CsCo2Cl6 (C2/m)
functional: r2SCAN+U+rVV10
average Bader charge of Cs: 0.89 e
average Bader charge of Co: 1.28 e
average Bader charge of Cl: -0.57 e

Mn2Pd8As (P4/mmm)
functional: r2SCAN
intraband plasma frequency: 2.98 eV
Fermi velocity vF (rms): 4.24 ×10⁵ m/s
λ × ρ0: 26.3 ×10⁻¹⁶ Ω m²
plasma frequency along the direction where it is lowest: 2.11 eV
highest plasma frequency ωp in any direction: 3.33 eV
product of resistivity and electron mean free path along the most favourable axis: 21.7 ×10⁻¹⁶ Ω m²

InS (R3m)
functional: r2SCAN
average QTAIM atomic volume of In: 21.7 Å^3
average QTAIM atomic volume of S: 26.7 Å^3

Mg2Ru2Ge (P4/mbm)
functional: r2SCAN
imaginary part of the interband dielectric function at 0.5 eV: 19
imaginary part of the interband dielectric function at 0.75 eV: 16
imaginary part of the interband dielectric function at 1 eV: 17
imaginary part of the interband dielectric function at 1.25 eV: 16
imaginary part of the interband dielectric function at 1.5 eV: 18
imaginary part of the interband dielectric function at 2 eV: 16

Y3MgRu (Fmmm)
functional: r2SCAN
log-log slope of magnetic moment versus volume: 4.42
B: 50.0 GPa

C8H12CoN2O4S (Pmc21)
functional: r2SCAN+rVV10 shifted to the HSE06 gap
index of refraction for a-polarized light (589 nm): 1.69
real part of the refractive index for E ∥ b at 589 nm: 1.62
refractive index for 589 nm light polarised parallel to the c-axis: 1.62

TaNi3Al2 (P4/mmm)
functional: r2SCAN
remark: metallic, and in good metals electrons carry most of the heat
Wiedemann–Franz electronic thermal conductivity at 300 K: 55 W m⁻¹ K⁻¹
Pugh's ductility index (B/G): 2.65
longitudinal sound velocity: 5.66 km s⁻¹
transverse speed of sound: 2.83 km s⁻¹
average sound speed v_avg: 3.18 km s⁻¹
θ_Debye: 408 K
κ_min: 1.2 W m⁻¹ K⁻¹

LaMgCrSnO6 (Pc)
functional: r2SCAN+U
Cr magnetic moment: 2.41 Bohr magnetons

Eu3Ge5 (Cmcm)
functional: r2SCAN
E_f: -0.67 eV per atom

Ba3Sc2WO9 (P-3m1)
functional: HSE06
calculated minimum direct band gap: 3.96 eV
calculated band gap with SOC: 3.79 eV
calculated lowest direct bandgap including spin-orbit interaction: 3.86 eV

TaW2Si6 (C222)
functional: r2SCAN
DOS at the Fermi level: 0.21 per eV per atom

La2Co2SnGeC (Cm)
functional: r2SCAN
C_abs/V of a small sphere in water (400–700 nm): 16 μm²/μm³
C_abs/V of a small sphere in water (700–1350 nm): 5.8 μm²/μm³